DFT results

Ru substituting for Al at the Σ9 (221)[1-10] symmetric tilt grain boundary in CsCl-type NiAl, one solute atom per 0.74 nm² | DFT (PBEsol) (remark: not checked against measurements) | E_seg,min (from a substitutional site in bulk NiAl, negative if bound) -0.80 eV
substitutional Ti (for Al) at the NiAl(110)‖BLG coincidence interface, one solute atom per 1.04 nm², matched at 9:20 surface cells, rotated by 30°, graphene strained by 0.8% and -1.2% | rev-vdW-DF2 (remark: not checked against measurements; an idealized interface, with no sites tried inside the graphene) | E_seg,min (from a substitutional site in bulk NiAl, negative if bound) -0.17 eV
Mo substituting for Al at the coincidence interface of NiAl(110) with O-terminated α-quartz SiO2(0001), one solute atom per 1.74 nm², matched at 15:8 surface cells, rotated by 30°, SiO2 strained by 2.9% and 0.8% | RPBE (remark: not checked against measurements; an idealized interface, with no sites tried inside the SiO2; the partner has distorted) | E_seg,min (from a substitutional site in bulk NiAl, negative if bound) -0.62 eV
copper substituted for aluminum at the coincidence-site-lattice (CSL) interface of NiAl(110) and Ru(0001), one solute atom per 0.93 nm², matched at 8:15 surface cells, rotated by 30°, Ru strained by -0.2% and -2.2% | RPBE (remark: not checked against measurements; an idealized interface, with no sites tried inside the Ru) | E_seg,min (from a substitutional site in bulk NiAl, negative if bound) -0.10 eV
Ta substituting for Ni at the coincidence interface of NiAl(110) with bcc Ta(110), substituting on the most open Ni site, one solute atom per 0.70 nm², matched at 2:3 surface cells, rotated by 0°, Ta strained by 0.1% and 0.1% | r2SCAN meta-GGA (remark: not checked against measurements; an idealized interface, with no sites tried inside the Ta) | energy of the segregated solute minus that of the solute on a substitutional site in bulk NiAl -1.21 eV
Ru_Al substitutional defect at the coincidence-site interface of NiAl(110) and cubic (3C) SiC(111) with Si termination, substituting for Al 0.6 Å from the interface plane, one solute atom per 1.16 nm², matched at 10:14 surface cells, rotated by 10.9°, SiC strained by 1.4% and -0.6% | r2SCAN meta-GGA (remark: not checked against measurements; an idealized interface, with no sites tried inside the SiC) | energy of the segregated solute minus that of the solute on a substitutional site in bulk NiAl -0.67 eV